DFT results

Formula  Case  Functional  Remark  Al 2p BE shift vs. the same atom without the defect [eV]  Initial-state Al 2p binding energy shift relative to the same atom in the defect-free structure [eV]  Al 2p ΔBE, final-state part (with defect minus without, same atom) [eV]
amorphous InGaZn4O7 capped with amorphous Al2O3  Al atom (bonded to 3 O at 1.77 to 1.79 Å and 1 N at 1.78 Å; bonded to the added N; 5.1 Å into the amorphous Al2O3 from the interface) at an O vacancy with added N (charge -1; 5.3 Å into the amorphous Al2O3 from the interface) in a stack  PBEsol ΔSCF on HSE06 geometries  atoms' shifts narrowly missed their lab check; one small model of the interface; the frozen core made Al's shifts 12% off in test molecules  -1.22  -1.10  -0.12